DFT results

compound	space group	case	functional	remark	total magnetic moment per atom [μB per atom]
intermetallic Ti₂Co₃Al(100)	#65	6.2 Å film	r²SCAN+rVV10	doubtful	0.2
Mn2Pd3AgAu5	Cm	-	hybrid DFT (HSE06)	-	0.8
ErHCl	R-3m	sheet, 1 layer	HSE06+D3(BJ)	-	1.0
lanthanum ruthenium iron silicide LaRuFeSi₂	#119	(100) slab, 4.1 Å film	DFT-PBEsol	-	0.3